Calculated properties

1. wurtzite gallium monophosphide [P63mc, no. 186]: PBEsol (remark: doubtful) average high-frequency dielectric constant 10.39, directionally averaged long-wavelength refractive index 3.223 [measured: GaP (F-43m): electronic permittivity = 9.11 (300 K); GaP (sphalerite, F-43m): refractive index = 3.2]
2. YNaSTe [Cmmm]: r²SCAN+D3(BJ) average high-frequency dielectric constant 6.467, directionally averaged long-wavelength refractive index 2.543
3. Na2K2GeO4 [C2/m, no. 12]: PBEsol (remark: doubtful) average high-frequency dielectric constant 3.868, directionally averaged long-wavelength refractive index 1.967
4. Hf2PbBaO6 [Imm2, no. 44]: LDA average high-frequency dielectric constant 5.333, directionally averaged long-wavelength refractive index 2.309
5. Sr2HFCl2 [P-4m2, no. 115]: AM05 average high-frequency dielectric constant 3.255, directionally averaged long-wavelength refractive index 1.804, birefringence Δn (ne − no) 0.005
6. Zn2Li2RbCsO4 [C222, no. 21]: AM05+U average high-frequency dielectric constant 3.537, directionally averaged long-wavelength refractive index 1.881
7. BeCdZn2Se4 [R3m], on the lattice of BeCdZn2S4: r2SCAN average high-frequency dielectric constant 6.306, directionally averaged long-wavelength refractive index 2.511, birefringence Δn (ne − no) 0.060
8. ZnCdO4 [P21/c]: PBEsol average high-frequency dielectric constant 4.445, directionally averaged long-wavelength refractive index 2.108